{"formula": "CaGe", "sg": "Cmcm", "case": "+1.5% biaxial strain in the (001) plane", "xc": "HSE06", "density of states within about 0.2 eV of the Fermi energy [states/eV per atom]": 0.319, "energy relative to the unstrained structure [meV atom⁻¹]": 3.826, "mean in-plane stress σ∥ (positive = tensile) [GPa]": 1.460}
{"formula": "Y2AlSi2", "sg": "Immm", "xc": "HSE12s", "density of states within about 0.2 eV of the Fermi energy [states/eV per atom]": 0.405}